According to PBEsol on rescaled r²SCAN geometries, Ar trapped at a vacancy of Mo in Mo3Si (space group Pm-3n) (remark: not checked against measurements; the small cell strains the interstitial, raising its energy) has a log10 of the vacancies per host atom needed to trap half of the Ar (100 °C) of -93.5, a log10 of the vacancies per host atom needed to trap half of the Ar (400 °C) of -52.0 and a log10 of the vacancies per host atom needed to trap half of the Ar (800 °C) of -32.7.
According to RPBE on rescaled r²SCAN geometries, Ar trapped at a vacancy of Si in TiSi (space group Pnma) (remark: not checked against measurements; the small cell strains the interstitial, raising its energy) has a log10 of the vacancies per host atom needed to trap half of the Ar (100 °C) of -73.3, a log10 of the vacancies per host atom needed to trap half of the Ar (400 °C) of -40.9 and a log10 of the vacancies per host atom needed to trap half of the Ar (800 °C) of -25.9.